DFT results

HSE06 ΔSCF predicts that an Al atom (bonded to 5 O at 1.84 to 2.21 Å and 1 As at 2.59 Å; bonded to the added O; 1.3 Å into the amorphous Al2O3 from the interface) at an As dangling bond (backed by one Al, one Ga and one In) with added OH (charge -2; 0.1 Å into the In0.5Ga0.5As from the interface) in a stack of Al2O3 film on the As-terminated In0.5Ga0.5As(001) substrate (remark: atoms' shifts narrowly missed their lab check; one small model of the interface; the alloy is an ordered stand-in; the passivant doesn't stay bonded at the defect; the defect has rebonded away from its first site; the frozen core made Al's shifts 12% off in test molecules) has a core-level Al 2p binding-energy shift (relative to the same atom without the defect) of -0.79 eV.
HSE06-D3(BJ) gives the band of the antisymmetric Si-O stretch of O bonded to two Si (one mode per cell) at the reacting site after the step O-SiMe3* + SiCl4 → O-SiCl3* + SiMe3Cl (earlier: SiMe3(NMe2) binds at O-H and loses NMe2 as HNMe2) on Q³ α-cristobalite SiO2(101) surface (4.9 SiOH nm⁻²) (slab model with a cell area of 1.6 nm²) (remark: not checked against measurements; the product may have lower forms) an infrared intensity (per cell, field normal to the surface) of 400 km/mol.
PBE0-D3(BJ) on r2SCAN+rVV10 geometries predicts that amorphous LaAlO3 (over 5 cells of 105 atoms) (remark: a learned potential made the glass) has a calculated median gap at Γ with tail states of 6.00 eV.
HISS + transition-state theory with a kT/h prefactor gives a near-interface Ge dangling bond with two O and one Ge back-bonds at GeO2 on Ge(001) (model 2) (1.1 Å into the amorphous GeO2 from interface 1, total charge 0, reaction: Ge-H + H′2 → Ge-H′ + HH′) (remark: one path at one site in one model; not checked against measurements) a log10 of the zero-point-corrected forward rate per second (at 125 °C) of -24.3, a log10 of the zero-point-corrected forward rate per second (at 400 °C) of -8.9, a log10 of the zero-point-corrected reverse rate per second (at 125 °C) of -18.2 and a log10 of the zero-point-corrected reverse rate per second (at 400 °C) of -5.2.